HSE06 run on monoclinic Ga2O3, Ge–C complex (Ge_{Ga}–C_{O}), charge 0, spin 1/2, on the Ga site with 4 O at a mean 1.84 Å and the O site with 3 Ga at a mean 1.87 Å, about C1 symmetry, nucleus: O with 3 Ga at 1.85 to 1.94 Å, 2.96 Å from the atom with the most spin finished: local p-channel spin population (PAW-sphere projection) = 0.021 electrons
HSE06 run on monoclinic HfO2 [No. 14], Sc–C complex (Sc_{Hf}–C_{O}), charge 0, spin 1/2, on the O site with 3 Hf at a mean 2.08 Å, about C1 symmetry, nucleus: O with 1 C at 1.39 Å, 1 Sc at 2.11 Å and 2 Hf at 2.23 to 2.73 Å, 1.39 Å from the atom with the most spin finished: local p-channel spin population (PAW-sphere projection) = 0.079 electrons
HSE06 run on theta-Al2O3 [No. 12], N–Hf complex (N_{O}–Hf_{Al}), charge -1, spin 1/2, on the Al site with 6 O at a mean 1.93 Å and the O site with 4 Al at a mean 1.93 Å, about Cs symmetry, nucleus: O with 3 Al at 1.77 to 1.86 Å, 3.4 Å from the atom with the most spin finished: local p-channel spin population (PAW-sphere projection) = 0.015 electrons
HSE06 run on wurtzite AlN, O–O complex (O_{N}–O_{N}), charge -1, spin 1/2, about C1 symmetry, nucleus: O with 3 Al at 1.80 to 1.91 Å, part of the defect, 1.91 Å from the atom with the most spin (remark: this charge is never the stable one) finished: local p-channel spin population (PAW-sphere projection) = 0.015 electrons
HSE06 run on α-quartz O2Si, Zr–Ge complex (Zr_{Si}–Ge_{Si}), charge -1, spin 1/2, about C1 symmetry, nucleus: O with 2 Si at 1.61 to 1.62 Å, 3.2 Å from the atom with the most spin (remark: a lower, rearranged state exists) finished: local p-channel spin population (PAW-sphere projection) = 0.004 electrons
HSE06 run on monoclinic O2Zr [No. 14], Si–Al complex (Si_{Zr}–Al_{Zr}), charge 0, spin 1/2, about C1 symmetry, nucleus: O with 1 Si at 1.66 Å and 2 Zr at 2.21 to 2.78 Å, 2.12 Å from the atom with the most spin (remark: a lower, rearranged state exists) finished: local p-channel spin population (PAW-sphere projection) = 0.323 electrons